We ran r²SCAN-D4//rev-vdW-DF2 on solid Fe(tmeda)(hfac)2 (molecular crystal, SG C2/c, 2 f.u./primitive cell) (remark: the same calculation in rev-vdW-DF2 missed its lab check on differences between like compounds; melting and decomposition are ignored; this method overstates metal-organics' vapor pressures, on average over tenfold; a very soft mode may overstate the entropy and pressure) and found that its log10 of the vapor pressure in Pa (25 °C) is -1.2, its log10 of the vapor pressure in Pa (50 °C) is 0.4, its log10 of the vapor pressure in Pa (100 °C) is 2.8, its log10 of the vapor pressure in Pa (150 °C) is 4.7 and its sublimation temperature at a vapor pressure of 1 Torr is 357 K. We ran r²SCAN-D4//rev-vdW-DF2 on solid OsOF5 (molecular crystal, space group Pna21, 4 formula units per primitive cell) (remark: the same calculation in rev-vdW-DF2 missed its lab check on differences between like compounds; melting and decomposition are ignored) and found that its log10 of the vapor pressure in Pa (-125 °C) is -3.3, its log10 of the vapor pressure in Pa (-75 °C) is 1.1, its log10 of the vapor pressure in Pa (-25 °C) is 3.7, its log10 of the vapor pressure in Pa (25 °C) is 5.4 and its sublimation temperature at a vapor pressure of 1 Torr is 215 K. We ran PBE0-D4//rev-vdW-DF2 on solid Fe(C5H4Br)2 (C5H4Br has SMILES Brc1ccc[cH-]1) (molecular crystal, space group P21, 2 formula units per primitive cell) (remark: the same calculation in rev-vdW-DF2 missed its lab check on differences between like compounds; melting and decomposition are ignored; this method overstates metal-organics' vapor pressures, on average over tenfold) and found that its log10 of the vapor pressure in Pa (25 °C) is 0.6, its log10 of the vapor pressure in Pa (50 °C) is 1.7, its log10 of the vapor pressure in Pa (100 °C) is 3.6, its log10 of the vapor pressure in Pa (150 °C) is 5.0 and its sublimation temperature at a vapor pressure of 1 Torr is 332 K. We ran r²SCAN+rVV10//rev-vdW-DF2 on solid Ru(C20H28) (C20H28 has SMILES CC(C)(C)C([c-]1cccc1)C([c-]1cccc1)C(C)(C)C) (molecular crystal, space group P21212, 2 formula units per primitive cell, an ordered model of a disordered crystal) (remark: the same calculation in rev-vdW-DF2 missed its lab check on differences between like compounds; melting and decomposition are ignored) and found that its log10 of the vapor pressure in Pa (25 °C) is -5.7, its log10 of the vapor pressure in Pa (125 °C) is -0.3, its log10 of the vapor pressure in Pa (175 °C) is 1.5, its log10 of the vapor pressure in Pa (225 °C) is 2.9 and its sublimation temperature at a vapor pressure of 1 Torr is 469 K. When solid Mo(C2HF2N)(CO)5 (C2HF2N has SMILES [C-]#[N+]C(F)F) (molecular crystal, P-1 symmetry, primitive-cell Z = 2, hypothetical structure with the Cr analogue as template) is calculated with r²SCAN+rVV10//rev-vdW-DF2 (remark: the same calculation in rev-vdW-DF2 missed its lab check on differences between like compounds; melting and decomposition are ignored; a very soft mode may overstate the entropy and pressure), the log10 of the vapor pressure in Pa (25 °C) is 1.3. We ran PBE0-D4//rev-vdW-DF2 on solid C2F6Te2 (SMILES FC(F)(F)[Te][Te]C(F)(F)F) (molecular crystal, SG P21/c, 4 f.u./primitive cell) (remark: the same calculation in rev-vdW-DF2 missed its lab check on differences between like compounds; melting and decomposition are ignored) and found that its log10 of the vapor pressure in Pa (-75 °C) is -1.9, its log10 of the vapor pressure in Pa (-25 °C) is 1.7, its log10 of the vapor pressure in Pa (25 °C) is 4.0 and its sublimation temperature at a vapor pressure of 1 Torr is 256 K. We ran rev-vdW-DF2 on solid Al(C5H7O3)3 (C5H7O3 has SMILES COC(=O)C=C(C)[O-]) (molecular crystal, SG P-1, 2 f.u./primitive cell) (remark: this method missed its lab check on differences between like compounds; melting and decomposition are ignored; this method overstates metal-organics' vapor pressures, on average over tenfold; this functional's sublimation energies depend on the pseudopotentials) and found that its log10 of the vapor pressure in Pa (25 °C) is -4.1, its log10 of the vapor pressure in Pa (75 °C) is -0.6, its log10 of the vapor pressure in Pa (125 °C) is 2.0 and its log10 of the vapor pressure in Pa (175 °C) is 4.0. When solid Al2(hmds)2(Me)2(NH2)2 (molecular crystal, P21/c symmetry, primitive-cell Z = 2, hypothetical structure with the Ga analogue as template) is calculated with r²SCAN+rVV10//rev-vdW-DF2 (remark: the same calculation in rev-vdW-DF2 missed its lab check on differences between like compounds; melting and decomposition are ignored; a very soft mode may overstate the entropy and pressure), the log10 of the vapor pressure in Pa (25 °C) is -6.8, the log10 of the vapor pressure in Pa (125 °C) is -0.2, the log10 of the vapor pressure in Pa (175 °C) is 2.0, the log10 of the vapor pressure in Pa (225 °C) is 3.8 and the sublimation temperature at a vapor pressure of 1 Torr is 450 K. When solid Sc(thd)3 (molecular solid, space group C2/c, 4 f.u. per primitive cell, ordered approximation to the disordered crystal) is calculated with r²SCAN+rVV10//rev-vdW-DF2 (remark: the same calculation in rev-vdW-DF2 missed its lab check on differences between like compounds; melting and decomposition are ignored), the log10 of the vapor pressure in Pa (25 °C) is -7.4, the log10 of the vapor pressure in Pa (125 °C) is -0.4, the log10 of the vapor pressure in Pa (175 °C) is 1.9, the log10 of the vapor pressure in Pa (225 °C) is 3.7 and the sublimation temperature at a vapor pressure of 1 Torr is 454 K. When solid Fe(C7H4F6P)2 (molecular crystal, space group C2/c, 2 formula units per primitive cell) is calculated with rev-vdW-DF2 (remark: this method missed its lab check on differences between like compounds; melting and decomposition are ignored; this method overstates metal-organics' vapor pressures, on average over tenfold; this functional's sublimation energies depend on the pseudopotentials), the log10 of the vapor pressure in Pa (25 °C) is -2.0, the log10 of the vapor pressure in Pa (50 °C) is -0.5, the log10 of the vapor pressure in Pa (100 °C) is 1.9, the log10 of the vapor pressure in Pa (150 °C) is 3.7 and the sublimation temperature at a vapor pressure of 1 Torr is 378 K. We ran PBE0-D4//rev-vdW-DF2 on solid Cu4(C3F5O2)4 (C3F5O2 has SMILES O=C([O-])C(F)(F)C(F)(F)F) (molecular crystal, space group P-1, 2 formula units per primitive cell, an ordered model of a disordered crystal) (remark: the same calculation in rev-vdW-DF2 missed its lab check on differences between like compounds; melting and decomposition are ignored; this method overstates metal-organics' vapor pressures, on average over tenfold; the crystal's bond lengths may be wrong, to judge by measurements; a very soft mode may overstate the entropy and pressure) and found that its log10 of the vapor pressure in Pa (100 °C) is -0.1. When solid B3N9Cl6 (SMILES N#[N+]N1[B-](Cl)(Cl)N([N+]#N)[B-](Cl)(Cl)N([N+]#N)[B-]1(Cl)Cl) (molecular crystal, SG P21/c, 4 f.u./primitive cell) is calculated with r²SCAN-D4//rev-vdW-DF2 (remark: the same calculation in rev-vdW-DF2 missed its lab check on differences between like compounds; melting and decomposition are ignored; a very soft mode may overstate the entropy and pressure), the log10 of the vapor pressure in Pa (0 °C) is 1.2, the log10 of the vapor pressure in Pa (25 °C) is 2.6, the log10 of the vapor pressure in Pa (50 °C) is 3.7, the log10 of the vapor pressure in Pa (100 °C) is 5.6 and the sublimation temperature at a vapor pressure of 1 Torr is 289 K. When solid Tl(C12H28NP2S2) (C12H28NP2S2 has SMILES CC(C)P(=S)(N=P([S-])(C(C)C)C(C)C)C(C)C) (molecular crystal, space group P-1, 2 formula units per primitive cell) is calculated with r²SCAN-D4//rev-vdW-DF2 (remark: the same calculation in rev-vdW-DF2 missed its lab check on differences between like compounds; melting and decomposition are ignored; this method overstates metal-organics' vapor pressures, on average over tenfold; the crystal's vibrations may need more k-points), the log10 of the vapor pressure in Pa (25 °C) is -5.8, the log10 of the vapor pressure in Pa (150 °C) is 1.2, the log10 of the vapor pressure in Pa (200 °C) is 2.9, the log10 of the vapor pressure in Pa (250 °C) is 4.3 and the sublimation temperature at a vapor pressure of 1 Torr is 448 K. We ran rev-vdW-DF2 on solid Pt(cod)(Me)Br (molecular crystal, space group P212121, 4 formula units per primitive cell) (remark: this method missed its lab check on differences between like compounds; melting and decomposition are ignored; this method overstates metal-organics' vapor pressures, on average over tenfold; this functional's sublimation energies depend on the pseudopotentials) and found that its log10 of the vapor pressure in Pa (25 °C) is -3.9, its log10 of the vapor pressure in Pa (125 °C) is 0.9, its log10 of the vapor pressure in Pa (175 °C) is 2.5, its log10 of the vapor pressure in Pa (225 °C) is 3.7 and its sublimation temperature at a vapor pressure of 1 Torr is 437 K. We ran r²SCAN-D4//rev-vdW-DF2 on solid Sr(C14H23)2(thf) (C14H23 has SMILES CC(C)c1cc(C(C)C)c(C(C)C)[cH-]1) (molecular crystal, SG C2/c, 2 f.u./primitive cell) (remark: the same calculation in rev-vdW-DF2 missed its lab check on differences between like compounds; melting and decomposition are ignored; this method overstates metal-organics' vapor pressures, on average over tenfold) and found that its log10 of the vapor pressure in Pa (25 °C) is -7.0, its log10 of the vapor pressure in Pa (200 °C) is 2.9, its log10 of the vapor pressure in Pa (250 °C) is 4.5, its log10 of the vapor pressure in Pa (300 °C) is 5.8 and its sublimation temperature at a vapor pressure of 1 Torr is 452 K. We ran r²SCAN-D4//rev-vdW-DF2 on crystalline Cu(acac)2 (molecular crystal, SG P21/c, 2 f.u./primitive cell) (remark: the same calculation in rev-vdW-DF2 missed its lab check on differences between like compounds; melting and decomposition are ignored; this method overstates metal-organics' vapor pressures, on average over tenfold) and found that its log10 of the vapor pressure in Pa (100 °C) is -0.2 and its log10 of the vapor pressure in Pa (150 °C) is 1.8. When solid Bi(iPr)3 (molecular crystal, space group Pc, 2 formula units per primitive cell) is calculated with PBE0-D4//rev-vdW-DF2 (remark: the same calculation in rev-vdW-DF2 missed its lab check on differences between like compounds; melting and decomposition are ignored; this method overstates metal-organics' vapor pressures, on average over tenfold; the crystal's vibrations may need more k-points), the log10 of the vapor pressure in Pa (-25 °C) is 1.1, the log10 of the vapor pressure in Pa (25 °C) is 3.6, the log10 of the vapor pressure in Pa (75 °C) is 5.4 and the sublimation temperature at a vapor pressure of 1 Torr is 267 K. We ran PBE0-D4//rev-vdW-DF2 on solid-phase Ru(GeCl3)2(CO)4 (molecular crystal, SG P21/c, 2 f.u./primitive cell) (remark: the same calculation in rev-vdW-DF2 missed its lab check on differences between like compounds; melting and decomposition are ignored; this method overstates metal-organics' vapor pressures, on average over tenfold; a very soft mode may overstate the entropy and pressure) and found that its log10 of the vapor pressure in Pa (25 °C) is -2.3, its log10 of the vapor pressure in Pa (50 °C) is -0.7, its log10 of the vapor pressure in Pa (100 °C) is 1.7, its log10 of the vapor pressure in Pa (150 °C) is 3.6 and its sublimation temperature at a vapor pressure of 1 Torr is 383 K. When solid Mn2(C8H6)(CO)6 (C8H6 has SMILES C1=CC2=CC=CC2=C1) (1 formula unit per primitive cell of the P-1 molecular crystal) is calculated with PBE0-D4//rev-vdW-DF2 (remark: the same calculation in rev-vdW-DF2 missed its lab check on differences between like compounds; melting and decomposition are ignored; this method overstates metal-organics' vapor pressures, on average over tenfold), the log10 of the vapor pressure in Pa (25 °C) is -0.6, the log10 of the vapor pressure in Pa (75 °C) is 2.0, the log10 of the vapor pressure in Pa (125 °C) is 3.9, the log10 of the vapor pressure in Pa (175 °C) is 5.4 and the sublimation temperature at a vapor pressure of 1 Torr is 352 K. When solid Os2(C5H4Me)2(CO)4 (molecular crystal, P21/c symmetry, primitive-cell Z = 2, hypothetical structure with the Ru analogue as template) is calculated with r²SCAN-D4//rev-vdW-DF2 (remark: the same calculation in rev-vdW-DF2 missed its lab check on differences between like compounds; melting and decomposition are ignored; this method overstates metal-organics' vapor pressures, on average over tenfold), the log10 of the vapor pressure in Pa (25 °C) is -5.9, the log10 of the vapor pressure in Pa (175 °C) is 1.6, the log10 of the vapor pressure in Pa (225 °C) is 3.1, the log10 of the vapor pressure in Pa (275 °C) is 4.4 and the sublimation temperature at a vapor pressure of 1 Torr is 463 K.